Calculated properties

At the r²SCAN on HSE06 geometries level, interstitial O next to interstitial O in cubic Y2O3 (space group Ia-3) (charge +1, spin 1/2, about C1 symmetry, nucleus: O with 4 Y at 2.22 to 2.35 Å, 2.95 Å from the atom with the most spin) (remark: in a test radical the isotropic part was over 25% off the all-electron value) shows a ¹⁷O Fermi contact term of -3.71 MHz and an anisotropic ¹⁷O hyperfine coupling constant b (A∥ = a + 2b) of -4.15 MHz.

According to HSE06, Mo on Ti's site in tetragonal SrTiO3 (space group I4/mcm) (charge +1, spin 1/2, about C1 symmetry, nucleus: Mo with 6 O at 1.86 to 2.02 Å, part of the defect and with the most spin) (remark: not checked against measurements; some of the distortion may be the host's own) has a molybdenum-95 NQCC of -0.74 MHz and a η of 0.33.